{"formula": "interstitial H near the interface of amorphous SiO2 on β-Ga2O3(-201)", "case": "5.2 Å into the β-Ga2O3 from interface 2, bonded to 1 O at charge +1, bonded to 2 Ga at charge -1", "xc": "HISS", "remark": "one site in one model; the same calculation in HSE06 missed its lab check", "ε(+1/-1) above the β-Ga2O3 valence band maximum [eV]": 4.64}